First-principles data

Formula; Space group; Method; Result
tetragonal ordered Mg0.2Zn0.8S; I-4; GGA-PBEsol; "lowest zone-centre optic mode frequency (negative when imaginary) 93.24 cm-1; average electronic part of the relative permittivity 5.639; isotropically averaged refractive index n(λ → ∞) 2.375; Δn (ne − no) -0.002"
tetragonal La2Cu; I4/mcm; PET-OMat-S (machine-learned potential); "arithmetic mean of the Voigt and Reuss shear moduli 10.88 GPa; E_VRH 29.79 GPa; elastic stiffness coefficient c11 55.51 GPa; elastic stiffness coefficient c12 40.92 GPa; elastic stiffness coefficient c13 28.94 GPa; elastic stiffness coefficient c33 42.87 GPa"